DFT results

## NO adsorbed on Mo/N-terminated β-Mo2N(001)
optB88-vdW//rev-vdW-DF2 results
remark: the same calculation in rev-vdW-DF2 missed its lab check
adsorption energy (negative if bound): -3.75 eV
formation energy (against NH3(g), H2O(g) and H2(g)): 0.35 eV

## amorphous indium gallium oxide with an atomic In:Ga ratio of 3:1, O atom (bonded to 3 In; to 4 In without the defect; 2.53 Å from the defect) at an O vacancy holding one H (charge -1; as H on metal; the missing O was bonded to 3 In and 1 Ga; nearest metals Ga at 1.6 Å, In at 2.3 Å, In at 2.6 Å, In at 3.0 Å and In at 3.6 Å)
HSE06 on r2SCAN geometries results
remark: such values missed their lab check; a learned potential made the glass; it may ionize in a larger cell; metals trap two of the electrons, and in HSE06 such forms are almost never as stable as charge +1
quadrupole coupling C_Q of ¹⁷O: 4.22 MHz

## gas-phase dissociation Se(vinyl)2⁺ → Se(vinyl)⁺ (rearranged) + C2H3
ωB97M-V//ωB97X-D3(BJ) results
remark: not checked against measurements; a ground state's spin is unsure
dissociation energy at 0 K: 3.67 eV

## free pair of neutral potassium and tungsten atoms, lowest electronic state found, head-on collision, by centre-of-mass energy
scalar-relativistic r2SCAN results
remark: not checked against measurements
distance of closest approach (at 300 eV): 0.841 Å
distance of closest approach (at 1000 eV): 0.606 Å
distance of closest approach (at 3000 eV): 0.4298 Å

## free pair of neutral silicon and iridium atoms, lowest electronic state found, relative to the separate atoms
scalar-relativistic Hartree-Fock results
remark: not checked against measurements; lacks spin-orbit coupling, which matters here
interaction energy (1.5 Å apart): 10.18 eV
interaction energy (1.6 Å apart): 5.540 eV
interaction energy (1.8 Å apart): 0.446 eV
interaction energy (2 Å apart): -1.226 eV

## gas-phase reaction LiI → Li + I
a collision-limit estimate on PBE0-D3(BJ) results
remark: not checked against measurements
log10 of an upper bound on the high-pressure rate constant in s⁻¹ (200 °C): -21.4
log10 of an upper bound on the high-pressure rate constant in s⁻¹ (300 °C): -15.1
log10 of an upper bound on the high-pressure rate constant in s⁻¹ (400 °C): -10.7

## the reaction CHNH* → CNH* + H* on Sc/Si-terminated ScSi(010) (axes c < a < b)
rev-vdW-DF2 results
C-H distance in the transition state (breaking bond): 1.69 Å
magnitude of the transition state's imaginary frequency (rigid slab): 788 cm-1
net Bader charge on the adsorbate in the transition state: -2.19 e
zero-point correction to the forward barrier: -0.14 eV

## CsCl-type CaPd (space group Pm-3m), r2SCAN structure
DFT (PBEsol) results
product ρλ of resistivity and mean free path (constant mean free path): 16.6 ×10⁻¹⁶ Ω m²

## electron-impact dissociative attachment of WO2H gas forming WO2 and H⁻
r2SCAN-D4//ωB97X-D3(BJ) results
remark: not checked against measurements
thermochemical threshold energy at 0 K: 2.66 eV

## free pair of neutral sulfur and lead atoms, lowest electronic state found
scalar-relativistic r2SCAN results
highest occupied orbital energy (2.2 Å apart): -6.47 eV

## surface reaction Ti(CH3)Cl2* + AlH3Cl* ⟶ TiH(CH3)Cl2* + AlH2Cl* on the Al-terminated Al3Ti(110) slab
optB88-vdW//rev-vdW-DF2 results
remark: this method puts whole depositions too far uphill
reaction energy (each species adsorbed separately): -0.53 eV

## amorphous form of InGaZnO4, Zn atom (neighbours O at 1.95, 1.95, 1.98 and 2.02 Å; nearest metal In at 2.97 Å; 3.88 Å from the defect) at interstitial H (charge +1; as a hydroxyl; nearest metals Zn at 2.3 Å, Zn at 2.6 Å, Zn at 2.6 Å, Zn at 2.7 Å and Ga at 2.8 Å)
DFT (r2SCAN) results
remark: such values missed their lab check; a learned potential made the glass; the sign means little, as η is near 1
quadrupole coupling C_Q of ⁶⁷Zn: 16.0 MHz
field-gradient asymmetry η: 0.95

## perovskite SrHfO3 with 1 Ta for Hf and 1 N for O in 8 formula units, lowest arrangement found, stress-free, space group P1, pseudocubic axes a ≤ b ≤ c
DFT (LDA) results
remark: not checked against measurements; the cell is polar, so this may be a frozen ferroelectric's response; includes local shifts around the defects
ionic polarization from formal charges: 2.6 μC/cm²

## m-HfO2, In(Hf), charge -1
DFT (PBEsol) results
on-site force constant of In (softest direction): 14.3 eV/Å²
on-site force constant of In (intermediate direction): 17.1 eV/Å²
on-site force constant of In (stiffest direction): 18.8 eV/Å²

## aqueous equilibrium [AuCl2]⁻ + Cl⁻ ⇌ [AuCl3]²⁻
ωB97M-V/SMD//B3LYP-D4 with no outer waters results
remark: this method missed its lab check; the method's mean absolute error on like measurements is 8.1 log units
log10 of the binding constant at 25 °C: -9.2
standard Gibbs energy of reaction at 25 °C: 52.7 kJ/mol

## gas-phase dissociative electron attachment e⁻ + TaCl4(NMe2) → TaCl3(NMe2) + Cl⁻
ωB97M-V//ωB97X-D3(BJ) results
remark: not checked against measurements
thermochemical threshold energy at 0 K: 0.13 eV

## orthorhombic Mg-In compound Mg5In2 (space group Ibam), r2SCAN structure, axes c < a < b
r2SCAN+SOC + Boltzmann transport with a constant mean free path results
remark: the same calculation in r2SCAN missed its lab check
apparent carrier density from the size of the mean Hall coefficient at 295 K: 6.60 ×10²² cm⁻³
Hall mobility at 295 K per nm of mean free path: 0.587 cm²/(V s)

## Σ11 (77-1)/(-5-57)[1-10] asymmetric tilt grain boundary in diamond-cubic Si
DFT (r2SCAN) results
remark: from thin grains and few k-points, so it can be tenths of an eV off; a lower structure may exist; may depend on the cell's size
highest occupied level relative to the bulk valence band maximum: -0.11 eV
lowest empty level relative to the bulk conduction band minimum: -0.04 eV

## amorphous form of In2O3, In atom (bonded to 6 O at 2.10 to 2.29 Å), defect-free, quenched sample 1
DFT (r2SCAN) results
remark: such values missed their lab check, which had only other elements; a learned potential made the glass; the sign means little, as η is near 1
quadrupole coupling C_Q of ¹¹⁵In: 173 MHz
field-gradient asymmetry η: 0.96

## SrIn (space group Fdd2), r2SCAN structure, axes c < a < b
PBEsol + Boltzmann transport with a constant relaxation time results
remark: the same calculation in r2SCAN missed its lab check on Hall coefficients for a constant mean free path; so anisotropic that a polycrystal's value can lie far from the mean
ordinary weak-field Hall coefficient at 295 K (negative if electron-like) (field along a): -10.7 ×10⁻¹⁰ m³/C
ordinary weak-field Hall coefficient at 295 K (negative if electron-like) (field along b): 2.66 ×10⁻¹⁰ m³/C
ordinary weak-field Hall coefficient at 295 K (negative if electron-like) (field along c): -36.1 ×10⁻¹⁰ m³/C
ordinary weak-field Hall coefficient at 295 K (negative if electron-like) (averaged over directions): -14.7 ×10⁻¹⁰ m³/C

## *CH3C(O)CHCHC(CC)CC → *CH2C(O)CHCHC(CC)CC + *H over Ru(10-11)
optB88-vdW//rev-vdW-DF2 results
remark: the same calculation in rev-vdW-DF2 missed its lab check; the barrier may be far too high, as the path may not begin at the reactant's lowest pose
activation barrier from the adsorbed reactant: 0.68 eV

## aqueous cleavage of the Hf-O bond of Hf(OH)3-OY(OH)2(H2O) (a cluster model of doped or mixed HfO2) by F⁻, 3 further explicit waters, etchant at 1 mol/L, a path on which the metal first binds the new group
LC-ωPBE-D3(BJ)/SMD//B3LYP-D4 results
remark: this method missed its lab check; includes the metal's uptake of water; the metal may hold too few waters; forms with a further bridge, which can be much lower, were left out
Gibbs energy of the reactant complex relative to the separated reactants (25 °C): -54.3 kJ/mol
Gibbs energy of the first transition state relative to the separated reactants (Hf-F forms, 25 °C): -26.7 kJ/mol
Gibbs energy of the intermediate relative to the separated reactants (with the bond whole and a new group other than water on the metal, 25 °C): -99.2 kJ/mol
Gibbs energy of the second transition state relative to the separated reactants (Hf-O breaks, 25 °C): -40.8 kJ/mol
Gibbs energy of the product complex relative to the separated reactants (25 °C): -53.3 kJ/mol

## Ni(NO)(a) → Ni(a) + NO(a) on the NiSi2(111) surface terminated by Si
rev-vdW-DF2 results
remark: this method puts whole depositions too far uphill; the surface itself rearranges
reaction energy (each species adsorbed separately): -0.19 eV

## clean α-Al2O3(0001) surface, band of the antisymmetric C-H stretch of CH3 bonded to N (one mode per cell) at the reacting site after the step SiMe3(NMe2) → SiMe3* + NMe2*, 1.4 nm² cell
rev-vdW-DF2 results
remark: such values missed their lab check in r2SCAN+rVV10; the product may have lower forms
harmonic wavenumber: 2969 cm-1

## clean Rh(111), reaction OH* → O* + H* (ligand's decomposition on a metal; following H2O → OH* + H), 0.99 nm² cell
RPBE//r2SCAN+rVV10 results
remark: not checked against measurements; its electronic state is in doubt; r2SCAN+rVV10's magnetism here may be an artefact
reaction energy: -0.20 eV

## gaseous Ru(CO)5⁺, doublet, cation of: pentacarbonylruthenium
ωB97X-D3(BJ) results
zero-point energy: 1.137 eV

## aqueous Sc-O scission with OH⁻ as the etching species (Sc(OH)F(H2O)-OSc(OH)2(H2O) cluster for Sc2O3), 3 further explicit waters, etchant at 1 mol/L, hydrolysis
LC-ωPBE-D3(BJ)/SMD//B3LYP-D4 results
remark: this method missed its lab check; the metal has fewer neighbors than in many solids, so may react far more easily than its film; the metal may hold too few waters; ωB97M-V's barriers on metals are below measured ones; forms with a further bridge, which can be much lower, were left out
Gibbs energy barrier at 25 °C (largest rise from the reactants or any minimum reached first): 44.3 kJ/mol
log10 of the Eyring rate per bond in s⁻¹ (25 °C, 1 mol/L of etchant): 5.0

## surface dissociation step C2H2* + * → CHC* + H* on Al/Rh-terminated RhAl(110)
r2SCAN+rVV10//rev-vdW-DF2 results
remark: the same calculation in rev-vdW-DF2 missed its lab check
activation barrier from the adsorbed reactant: 1.56 eV
energy of the transition state relative to the gas-phase reactant: -1.11 eV

## first transition state in the aqueous cleavage of the Si-O bond of Si(OH)3-OSO2OH (a cluster model of SiO2 in sulfuric acid) by H3PO4, 3 further explicit waters, etchant at 1 mol/L, associative path; at this point: Si-O forms
ωB97M-V/SMD//B3LYP-D4 results
Si-O Wiberg bond order (bond to the leaving group): 0.61
intrinsic atomic orbital charge on the central Si: 1.90 e
intrinsic atomic orbital charge on the leaving O: -0.95 e
Si-O Wiberg bond order (forming bond): 0.30

## bare C54 TiSi2(001) surface, reaction Si(nPr)(OMe)3 → C6H15O3Si* + H* (by C-H scission; Si(nPr)(OMe)3 = trimethoxy(propyl)silane), 1.57 nm² cell, gas at 10 Pa
transition-state theory on rev-vdW-DF2//r2SCAN+rVV10 results
remark: this method missed its lab check on sticking probabilities; a lower, reacted state exists; the slab has a lower form; with estimated vibrations
log10 of the reverse rate constant in s⁻¹ (250 °C): 10.4
log10 of the reaction probability per collision (250 °C): -0.2

## In-Ga-Zn oxide (amorphous, 5:1:6 metal atomic ratio), O atom (bonded to 4 In; 3.92 Å from the defect) at an O vacancy holding one H (charge -1; as H on metal; the missing O was bonded to 2 In and 2 Zn; nearest metals Zn at 1.9 Å, In at 2.1 Å, In at 2.1 Å, Zn at 2.5 Å and In at 3.2 Å)
DFT (r2SCAN) results
remark: such values missed their lab check; a learned potential made the glass; it may ionize in a larger cell; metals trap two of the electrons, and in HSE06 such forms are almost never as stable as charge +1
quadrupole coupling C_Q of ¹⁷O: -1.67 MHz
field-gradient asymmetry η: 0.83

## cubic GaSb (gallium antimonide) (space group F-43m), Te on Sb's site at the antiphase boundary on (110), charge +1
r2SCAN (VASP) results
remark: not checked against measurements
segregation energy (on the site nearest the fault plane, negative if bound): 0.232 eV
segregation energy (on the lowest site near the fault, negative if bound): -0.024 eV